Calculations on BaBiVO6 (space group P3) with r2SCAN+U yield a calculated energy band gap of 1.46 eV.
With r2SCAN meta-GGA, we obtain for Sr₄ZrTe₂O₁₂ (space group P1̄, no. 2) a calculated energy band gap of 3.46 eV.